{"formula": "amorphous oxide of In and Zn in the atomic ratio 1:5", "case": "metal with a share of the trapped electrons at an O vacancy (charge 0)", "xc": "LAK on r2SCAN geometries", "remark": "such values missed their lab check, which had only other elements; a learned potential made the glass; some sites may ionize in a larger cell", "mean abs(C_Q) of ¹¹⁵In over 5 sites where the atom is In [MHz]": 174, "¹¹⁵In quadrupole coupling e²qQ/h (C_Q), smallest magnitude among 5 sites occupied by In [MHz]": 97, "upper end of the range of ¹¹⁵In C_Q magnitudes at 5 indium sites [MHz]": 290, "standard deviation (1σ) of the magnitude of the ¹¹⁵In quadrupolar coupling constant C_Q over 5 In sites [MHz]": 81}